Calculated properties

vdW-DF-C09 predicts that La3BiS2(11-20) (P-3m1) (6.4-Å-thick slab) has a D(E) averaged from about 0.2 eV below to about 0.2 eV above EF of 0.444 states/eV per atom.

DFT (PBEsol) gives MgPtSn(10-10) (P-62m) (10.7-Å-thick slab) a D(E) averaged from about 0.2 eV below to about 0.2 eV above EF of 0.378 states/eV per atom.

HSE06 hybrid DFT predicts that LaMnRuP2 (I-4m2) has a D(E) averaged from about 0.2 eV below to about 0.2 eV above EF of 0.396 states/eV per atom.

DFT-LDA gives Fe2Ir3Zn(110) (P4/mmm) (7.6-Å-thick slab) a D(E) averaged from about 0.2 eV below to about 0.2 eV above EF of 1.196 states/eV per atom, a spin polarization around the Fermi energy of -5.76 % and a largest local spin magnetic moment μ_spin of 2.590 μ_B.